First-principles data

- hexagonal yttrium(III) oxide (P-3m1): LC-ωPBE calculated E_gap 11.30 eV [measured: Y2O3 (Ia-3): band gap = 5.6 eV (approximate value)]